* monoclinic PtMgBi2O6 (space group P21/c, monoclinic): r2SCAN with spin–orbit coupling undoped carriers of each sign (900 K) 1.2e+16 per cm³